Calculated properties

rhombohedral HgCdSeTe(11-20) in R3m, No. 160 (6.7 Å film) was studied in HSE06+D3(BJ), where its calculated minimum vertical band gap equals 1.688 eV. Within rSCAN, NaCl-type MgSe(001) (13.6 Å film) is found to have a calculated minimum vertical band gap of 2.796 eV. Measurements on bulk MgSe (zinc blende, F-43m) find a band gap of 4.05 eV (300 K). Within GGA-PBEsol, orthorhombic Sr4BaO5(010) in Immm, No. 71 (5.2 Å film) is found to have a calculated minimum vertical band gap of 2.166 eV. Within HSEsol, the (11-20) surface of InGaBP3 in P3m1 (3.7 Å film) is found to have a calculated minimum vertical band gap of 2.361 eV. Within HSE, the (0001) surface of Rh2O3 in R-3c (7.0 Å film) is found to have a calculated minimum vertical band gap of 1.857 eV. Experiment gives bulk Rh2O3 (III, Pbca) a band gap of 1.2 eV. Within HSE06@PBE, hexagonal BiBaLi(10-10) in P-62m, No. 189 (21.8 Å film) is found to have a calculated minimum vertical band gap of 0.974 eV. InGaSSe in R3m was studied in PBE+D3(BJ), where its calculated minimum vertical band gap equals 0.590 eV. Within GGA-PBEsol, an atomically thin sheet of monoclinic PtSnS4 in P2/m, No. 10 (3 layers) is found to have a calculated minimum vertical band gap of 1.296 eV.